Sn₄Be₈CuSi₃P₁₆ (No. 82) was studied in DFT (r2SCAN), where its magnetic moment per atom equals 0.0 μB/atom.

Within rev-vdW-DF2, indium selenide (In₃Se₄) (No. 166) is found to have a magnetic moment per atom of 0.0 μB/atom.

Within DFT (r2SCAN), the Hf-Zr-Ag-Ga compound HfZrAg₂Ga₂ (No. 187) is found to have a magnetic moment per atom of 0.0 μB/atom.

copper mercury indium sulfide (CuHg₂InS₄) (No. 121) was studied in DFT (r2SCAN), where its magnetic moment per atom equals 0.0 μB/atom.

Within r2SCAN+U, melilite-type MnBa₂Ge₂O₇ is found to have a magnetic moment per atom of 0.0 μB/atom.

Al₈Ga₈Ag₁₆OSe₃₁ (No. 1) was studied in DFT (r2SCAN), where its magnetic moment per atom equals 0.0 μB/atom.

Within r2SCAN+rVV10, römerite (Fe₃(SO₄)₄·14H₂O) (remark: the magnetic order is undecided) is found to have a magnetic moment per atom of 0.2 μB/atom.

ZrCu7Al5 (Imm2) was studied in DFT (r2SCAN), where its magnetic moment per atom equals 0.0 μB/atom.